{"compound": "tetragonal La2SnO2", "space_group": "I4/mmm", "method": "AM05", "density of states within about 0.2 eV of the Fermi level [states/eV per atom]": 0.436}
{"compound": "tetragonal LuOs2Ge2", "space_group": "I4/mmm", "method": "PBEsol", "density of states within about 0.2 eV of the Fermi level [states/eV per atom]": 0.633, "shear modulus (Hill average) [GPa]": 58.34, "Young's modulus (Hill average) [GPa]": 157.0, "elastic constant C11 [GPa]": 229.7, "elastic constant C12 [GPa]": 114.5, "elastic constant C13 [GPa]": 148.8}
{"compound": "tetragonal LuCuBi2", "space_group": "P4/nmm", "system": "same cell size and shape as LuCuSb2", "method": "r2SCAN+SOC", "density of states within about 0.2 eV of the Fermi level [states/eV per atom]": 0.232}
{"compound": "Y2MnPt4As3", "space_group": "P-4m2", "method": "LDA", "density of states within about 0.2 eV of the Fermi level [states/eV per atom]": 0.648, "spin polarisation near the Fermi level [%]": 18.37, "largest spin moment on one atom [μB]": 3.483}
{"compound": "antiperovskite La3InN", "space_group": "Pm-3m", "system": "+4.5% biaxial strain in the (001) plane", "method": "SCAN", "density of states within about 0.2 eV of the Fermi level [states/eV per atom]": 0.461, "energy relative to the unstrained cell [meV/atom]": 44.02, "mean in-plane stress, positive in tension [GPa]": 5.582}
{"compound": "NbNi3", "space_group": "Pmmn", "system": "-1% uniaxial strain along [100]", "method": "r2SCAN+rVV10", "density of states within about 0.2 eV of the Fermi level [states/eV per atom]": 0.614, "energy relative to the unstrained cell [meV/atom]": 1.167, "uniaxial stress, positive in tension [GPa]": -3.098}
{"compound": "tetragonal ZrHf4Co", "space_group": "P4/mmm", "system": "[001] axis strained by +2.4%, remaining dimensions unchanged", "method": "PBEsol", "density of states within about 0.2 eV of the Fermi level [states/eV per atom]": 1.087, "energy relative to the unstrained cell [meV/atom]": 5.306, "uniaxial stress, positive in tension [GPa]": 3.386}
{"compound": "trigonal Ta2W3Co4", "space_group": "P-3m1", "method": "PBEsol", "density of states within about 0.2 eV of the Fermi level [states/eV per atom]": 1.156, "spin polarisation near the Fermi level [%]": -18.62, "largest spin moment on one atom [μB]": 1.445}
{"compound": "tetragonal Sc4Sb2PSe", "space_group": "P4/mmm", "method": "r2SCAN+SOC", "density of states within about 0.2 eV of the Fermi level [states/eV per atom]": 0.267}
{"compound": "tetragonal MnCo5Ga2", "space_group": "I4/mmm", "method": "r²SCAN", "density of states within about 0.2 eV of the Fermi level [states/eV per atom]": 0.337, "spin polarisation near the Fermi level [%]": 19.93, "largest spin moment on one atom [μB]": 3.162}
{"compound": "Bi5SeS4", "space_group": "Immm", "method": "LDA", "density of states within about 0.2 eV of the Fermi level [states/eV per atom]": 0.561}
{"compound": "La2AgGa", "space_group": "Fm-3m", "system": "on the lattice of La2AgSi", "method": "r²SCAN", "density of states within about 0.2 eV of the Fermi level [states/eV per atom]": 0.900, "mean Fermi velocity [10⁵ m/s]": 2.670, "shear modulus (Hill average) [GPa]": 19.43, "Young's modulus (Hill average) [GPa]": 52.74, "elastic constant C11 [GPa]": 76.97, "elastic constant C12 [GPa]": 53.90}